When HgIn2Se4 (I-4) is calculated with r2SCAN, the unit cell dimension a is 5.943 Å and the c-axis length is 11.661 Å. In the lab, it shows a = 5.76, c = 11.8 Å.
When orthorhombic Ca2Ge (on the r2SCAN structure) is calculated with HSE06, the calculated direct band gap is 0.74 eV.